Computed values

[r²SCAN] an O vacancy with added H and F near the interface of HfO2/SiO2 on Si(001), 0.1 Å into the amorphous SiO2 from interface 1, the upper (001) face of Si against SiO2 (remark: one site in one model; shallow levels aren't counted): q for all E_F within the Si band gap = 0.00 e